r²SCAN, from the Fermi surface run on MgPt₂Zn₄ (P4₂/mnm) finished: mean plasma frequency = 6.55 eV
r²SCAN run on Nb3W (Fm-3m) finished: net moment = 0.00 μB/atom